{"formula": "Ru at the Σ9 (221)[1-10] symmetric tilt grain boundary in fcc Rh", "case": "substituting for Rh 2.4 Å from the boundary plane, one solute atom per 0.87 nm²", "xc": "r2SCAN", "remark": "this method missed its lab check", "solute segregation energy, referenced to a substitutional site in bulk Rh (negative values favour segregation) [eV]": 0.09}